Relaxed structures from a DFT study of NiCp2 adsorbed on bare Ir(111)

They can include metastable forms and reference structures, such as a clean host or a free molecule. Learned potentials proposed many of the starting structures, and made any amorphous part.

A slab (C10H10Ir64Ni), relaxed in r2SCAN+rVV10 with the first 32 atoms held:
85
Lattice="10.8437 0 0 -5.4218 9.3909 0 0 0 28" pbc="T T F"
Ir 0 1.565 5
Ir 2.711 1.565 5
Ir 5.422 1.565 5
Ir 8.133 1.565 5
Ir -1.355 3.913 5
Ir 1.355 3.913 5
Ir 4.066 3.913 5
Ir 6.777 3.913 5
Ir -2.711 6.261 5
Ir 0 6.261 5
Ir 2.711 6.261 5
Ir 5.422 6.261 5
Ir -4.066 8.608 5
Ir -1.355 8.608 5
Ir 1.355 8.608 5
Ir 4.066 8.608 5
Ir 1.355 0.783 7.213
Ir 4.066 0.783 7.213
Ir 6.777 0.783 7.213
Ir 9.488 0.783 7.213
Ir 0 3.13 7.213
Ir 2.711 3.13 7.213
Ir 5.422 3.13 7.213
Ir 8.133 3.13 7.213
Ir -1.355 5.478 7.213
Ir 1.355 5.478 7.213
Ir 4.066 5.478 7.213
Ir 6.777 5.478 7.213
Ir -2.711 7.826 7.213
Ir 0 7.826 7.213
Ir 2.711 7.826 7.213
Ir 5.422 7.826 7.213
Ir 10.835 0 9.408
Ir 4.067 2.343 9.383
Ir 6.798 2.335 9.398
Ir -1.337 2.35 9.413
Ir 1.364 2.36 9.396
Ir -2.699 4.686 9.399
Ir -0.001 4.676 9.417
Ir 2.697 4.683 9.418
Ir 5.423 4.691 9.394
Ir -4.065 7.041 9.379
Ir -1.341 7.031 9.387
Ir 1.369 7.033 9.38
Ir 4.075 7.05 9.393
Ir -2.717 9.39 9.39
Ir 0.01 9.389 9.382
Ir 2.73 9.387 9.413
Ir 0.012 1.536 11.532
Ir 2.713 6.243 11.537
Ir 5.444 6.237 11.543
Ir -2.719 6.278 11.549
Ir -0.01 6.303 11.543
Ir 1.325 8.614 11.546
Ir 2.732 1.548 11.552
Ir 5.422 1.559 11.564
Ir 8.123 1.568 11.6
Ir 4.077 3.899 11.564
Ir 6.759 3.897 11.558
Ir -4.05 8.591 11.568
Ir -1.362 8.607 11.553
Ir -1.4 3.92 11.651
Ir 1.351 3.884 11.773
Ir 4.045 8.57 11.801
Ni 9.888 1.019 13.607
C 0.447 4.569 13.655
H 3.001 6.976 13.74
C -0.982 4.149 13.755
C 3.712 7.819 13.818
C 1.266 3.424 13.948
H 0.745 5.586 13.905
H -1.685 4.889 14.13
H 5.6 6.633 14.216
H 2.289 3.49 14.296
C 0.376 2.398 14.533
C -0.952 2.866 14.493
C 4.995 7.496 14.469
C 3.219 9.019 14.528
H 2.197 9.37 14.47
H 0.779 1.665 15.219
H 9.089 2.618 15.177
C 5.282 8.442 15.404
C 9.615 0.008 15.459
H -4.661 8.494 16
H 9.488 0.744 16.242
